Crystal & Space group & Case & Theory & Result \\
\hline
Zr2VC3 & I4/mmm & on the lattice of Zr2TiC3 & DFT (PBEsol) & density of states within about 0.2 eV of the Fermi level 0.411 states/eV per atom; Drude plasma energy (mean over directions) 4.186 eV; Drude plasma energy (in the basal plane) 4.015 eV; Drude plasma energy (along c) 4.511 eV; resistivity times mean free path, ρλ (mean over directions) 12.81 10⁻¹⁶ Ω m²; resistivity times mean free path, ρλ (in the basal plane) 13.30 10⁻¹⁶ Ω m² \\
FeSi-type RuSi & - & uniaxial strain ∥ [110]: +0.5% & r2SCAN meta-GGA & volume 13.0 Å³ per atom \\
WVS3Se & P3m1 & +1% biaxial strain in the (0001) plane & r²SCAN-L & density of states within about 0.2 eV of the Fermi level 0.272 states/eV per atom; spin polarisation near the Fermi level -72.10 %; largest spin moment on one atom 0.918 μB \\
cubic Cd$_{4}$LaY & F$\bar{4}$3m & - & HSE06 hybrid DFT & volume 25.4 Å³ per atom \\